Crystal	Space group	Method	Result
FeIn₂TeSe₃	P1	r²SCAN+rVV10	per-axis rms displacement of Fe atoms from equilibrium at 0 K 0.051 angstrom; per-axis rms displacement of In atoms from equilibrium at 0 K 0.043 angstrom; per-axis rms displacement of Te atoms from equilibrium at 0 K 0.042 angstrom; per-axis rms displacement of Se atoms from equilibrium at 0 K 0.047 angstrom
Co₃Ru	P-6m2	r2SCAN	per-axis rms displacement of Co atoms from equilibrium at 0 K 0.041 angstrom; per-axis rms displacement of Ru atoms from equilibrium at 0 K 0.032 angstrom
orthorhombic Cu2GeSe3	Imm2	r2SCAN	per-axis rms displacement of Cu atoms from equilibrium at 0 K 0.053 angstrom; per-axis rms displacement of Ge atoms from equilibrium at 0 K 0.042 angstrom; per-axis rms displacement of Se atoms from equilibrium at 0 K 0.043 angstrom
SrWON2	Pca21	r2SCAN	per-axis rms displacement of Sr atoms from equilibrium at 0 K 0.040 angstrom; per-axis rms displacement of W atoms from equilibrium at 0 K 0.026 angstrom; per-axis rms displacement of O atoms from equilibrium at 0 K 0.059 angstrom; per-axis rms displacement of N atoms from equilibrium at 0 K 0.056 angstrom
Cu2Al2Te3S	C2	r²SCAN+rVV10	per-axis rms displacement of Cu atoms from equilibrium at 0 K 0.052 angstrom; per-axis rms displacement of Al atoms from equilibrium at 0 K 0.053 angstrom; per-axis rms displacement of Te atoms from equilibrium at 0 K 0.038 angstrom; per-axis rms displacement of S atoms from equilibrium at 0 K 0.051 angstrom
Hg₂CdTe₂Se	Cmc2₁	r²SCAN+rVV10	per-axis rms displacement of Hg atoms from equilibrium at 0 K 0.050 angstrom; per-axis rms displacement of Cd atoms from equilibrium at 0 K 0.050 angstrom; per-axis rms displacement of Te atoms from equilibrium at 0 K 0.044 angstrom; per-axis rms displacement of Se atoms from equilibrium at 0 K 0.047 angstrom
ordered In₀.₂Al₀.₈Sb	Imm2	r²SCAN+rVV10	per-axis rms displacement of In atoms from equilibrium at 0 K 0.043 angstrom; per-axis rms displacement of Al atoms from equilibrium at 0 K 0.055 angstrom; per-axis rms displacement of Sb atoms from equilibrium at 0 K 0.040 angstrom
antiperovskite Mn3PdN	Pm-3m	r2SCAN	per-axis rms displacement of Mn atoms from equilibrium at 0 K 0.043 angstrom; per-axis rms displacement of Pd atoms from equilibrium at 0 K 0.038 angstrom; per-axis rms displacement of N atoms from equilibrium at 0 K 0.053 angstrom
SrRuSbO6	P312	r2SCAN	per-axis rms displacement of Sr atoms from equilibrium at 0 K 0.042 angstrom; per-axis rms displacement of Ru atoms from equilibrium at 0 K 0.032 angstrom; per-axis rms displacement of Sb atoms from equilibrium at 0 K 0.031 angstrom; per-axis rms displacement of O atoms from equilibrium at 0 K 0.056 angstrom
CuIn₂AsS₂	I-4m2	r2SCAN	per-axis rms displacement of Cu atoms from equilibrium at 0 K 0.057 angstrom; per-axis rms displacement of In atoms from equilibrium at 0 K 0.042 angstrom; per-axis rms displacement of As atoms from equilibrium at 0 K 0.044 angstrom; per-axis rms displacement of S atoms from equilibrium at 0 K 0.052 angstrom
CuAlCl4	P-42c	r2SCAN	per-axis rms displacement of Cu atoms from equilibrium at 0 K 0.065 angstrom; per-axis rms displacement of Al atoms from equilibrium at 0 K 0.058 angstrom; per-axis rms displacement of Cl atoms from equilibrium at 0 K 0.066 angstrom
Cu₈O₇	I-4m2	r2SCAN	per-axis rms displacement of Cu atoms from equilibrium at 0 K 0.044 angstrom; per-axis rms displacement of O atoms from equilibrium at 0 K 0.056 angstrom
AgZnInTe₃	Cm	r²SCAN+rVV10	per-axis rms displacement of Ag atoms from equilibrium at 0 K 0.053 angstrom; per-axis rms displacement of Zn atoms from equilibrium at 0 K 0.052 angstrom; per-axis rms displacement of In atoms from equilibrium at 0 K 0.044 angstrom; per-axis rms displacement of Te atoms from equilibrium at 0 K 0.042 angstrom
AgGaSeS	Cc	r2SCAN	per-axis rms displacement of Ag atoms from equilibrium at 0 K 0.055 angstrom; per-axis rms displacement of Ga atoms from equilibrium at 0 K 0.045 angstrom; per-axis rms displacement of Se atoms from equilibrium at 0 K 0.045 angstrom; per-axis rms displacement of S atoms from equilibrium at 0 K 0.053 angstrom
CuInTe2	Pmn21	r²SCAN+rVV10	per-axis rms displacement of Cu atoms from equilibrium at 0 K 0.053 angstrom; per-axis rms displacement of In atoms from equilibrium at 0 K 0.045 angstrom; per-axis rms displacement of Te atoms from equilibrium at 0 K 0.041 angstrom
Cu₂CdGeTe₂Se₂	Fmm2	r²SCAN+rVV10	per-axis rms displacement of Cu atoms from equilibrium at 0 K 0.054 angstrom; per-axis rms displacement of Cd atoms from equilibrium at 0 K 0.047 angstrom; per-axis rms displacement of Ge atoms from equilibrium at 0 K 0.042 angstrom; per-axis rms displacement of Te atoms from equilibrium at 0 K 0.040 angstrom; per-axis rms displacement of Se atoms from equilibrium at 0 K 0.044 angstrom
Sr₃Co₂O₄Cl₂	I4/mmm	r²SCAN+U	per-axis rms displacement of Sr atoms from equilibrium at 0 K 0.040 angstrom; per-axis rms displacement of Co atoms from equilibrium at 0 K 0.041 angstrom; per-axis rms displacement of O atoms from equilibrium at 0 K 0.060 angstrom; per-axis rms displacement of Cl atoms from equilibrium at 0 K 0.057 angstrom
CaGeS₂	Pmc2₁	r2SCAN	per-axis rms displacement of Ca atoms from equilibrium at 0 K 0.055 angstrom; per-axis rms displacement of Ge atoms from equilibrium at 0 K 0.046 angstrom; per-axis rms displacement of S atoms from equilibrium at 0 K 0.054 angstrom
BaAu₂GeS₄	I222	r²SCAN+rVV10	per-axis rms displacement of Ba atoms from equilibrium at 0 K 0.047 angstrom; per-axis rms displacement of Au atoms from equilibrium at 0 K 0.041 angstrom; per-axis rms displacement of Ge atoms from equilibrium at 0 K 0.043 angstrom; per-axis rms displacement of S atoms from equilibrium at 0 K 0.055 angstrom
AgTa₂F₁₂	P-1	r²SCAN+rVV10	per-axis rms displacement of Ag atoms from equilibrium at 0 K 0.042 angstrom; per-axis rms displacement of Ta atoms from equilibrium at 0 K 0.037 angstrom; per-axis rms displacement of F atoms from equilibrium at 0 K 0.071 angstrom
sodium hexafluoroplatinate(IV)	P321	r2SCAN	per-axis rms displacement of Na atoms from equilibrium at 0 K 0.067 angstrom; per-axis rms displacement of Pt atoms from equilibrium at 0 K 0.036 angstrom; per-axis rms displacement of F atoms from equilibrium at 0 K 0.070 angstrom
CdZnTe2	Cm	r²SCAN+rVV10	per-axis rms displacement of Cd atoms from equilibrium at 0 K 0.048 angstrom; per-axis rms displacement of Zn atoms from equilibrium at 0 K 0.052 angstrom; per-axis rms displacement of Te atoms from equilibrium at 0 K 0.041 angstrom
selenious anhydride	P2₁2₁2₁	r²SCAN+rVV10	per-axis rms displacement of Se atoms from equilibrium at 0 K 0.042 angstrom; per-axis rms displacement of O atoms from equilibrium at 0 K 0.067 angstrom
FeVSe₂	P-4m2	r²SCAN+rVV10	per-axis rms displacement of Fe atoms from equilibrium at 0 K 0.045 angstrom; per-axis rms displacement of V atoms from equilibrium at 0 K 0.044 angstrom; per-axis rms displacement of Se atoms from equilibrium at 0 K 0.044 angstrom
CdSbP	C2	r²SCAN+rVV10	per-axis rms displacement of Cd atoms from equilibrium at 0 K 0.047 angstrom; per-axis rms displacement of Sb atoms from equilibrium at 0 K 0.039 angstrom; per-axis rms displacement of P atoms from equilibrium at 0 K 0.051 angstrom
CuPtWO₆	Pc	r2SCAN	per-axis rms displacement of Cu atoms from equilibrium at 0 K 0.039 angstrom; per-axis rms displacement of Pt atoms from equilibrium at 0 K 0.025 angstrom; per-axis rms displacement of W atoms from equilibrium at 0 K 0.026 angstrom; per-axis rms displacement of O atoms from equilibrium at 0 K 0.053 angstrom
Cu₂HgSnSe₂S₂	C2	r2SCAN	per-axis rms displacement of Cu atoms from equilibrium at 0 K 0.055 angstrom; per-axis rms displacement of Hg atoms from equilibrium at 0 K 0.044 angstrom; per-axis rms displacement of Sn atoms from equilibrium at 0 K 0.039 angstrom; per-axis rms displacement of Se atoms from equilibrium at 0 K 0.044 angstrom; per-axis rms displacement of S atoms from equilibrium at 0 K 0.052 angstrom
Mg₂FeIrO₆	R3	r²SCAN+U	per-axis rms displacement of Mg atoms from equilibrium at 0 K 0.049 angstrom; per-axis rms displacement of Fe atoms from equilibrium at 0 K 0.039 angstrom; per-axis rms displacement of Ir atoms from equilibrium at 0 K 0.025 angstrom; per-axis rms displacement of O atoms from equilibrium at 0 K 0.053 angstrom
MnInVF₆	C2	r²SCAN+U	per-axis rms displacement of Mn atoms from equilibrium at 0 K 0.052 angstrom; per-axis rms displacement of In atoms from equilibrium at 0 K 0.057 angstrom; per-axis rms displacement of V atoms from equilibrium at 0 K 0.048 angstrom; per-axis rms displacement of F atoms from equilibrium at 0 K 0.075 angstrom
In₅As₃Se₃	Pmm2	r²SCAN+rVV10	per-axis rms displacement of In atoms from equilibrium at 0 K 0.043 angstrom; per-axis rms displacement of As atoms from equilibrium at 0 K 0.044 angstrom; per-axis rms displacement of Se atoms from equilibrium at 0 K 0.049 angstrom
Y₂VO₄(PO₄)	I-4m2	r2SCAN	per-axis rms displacement of Y atoms from equilibrium at 0 K 0.035 angstrom; per-axis rms displacement of V atoms from equilibrium at 0 K 0.036 angstrom; per-axis rms displacement of P atoms from equilibrium at 0 K 0.039 angstrom; per-axis rms displacement of O atoms from equilibrium at 0 K 0.058 angstrom
Ti3SeCl7	P3	r²SCAN+U+rVV10	per-axis rms displacement of Ti atoms from equilibrium at 0 K 0.049 angstrom; per-axis rms displacement of Se atoms from equilibrium at 0 K 0.044 angstrom; per-axis rms displacement of Cl atoms from equilibrium at 0 K 0.058 angstrom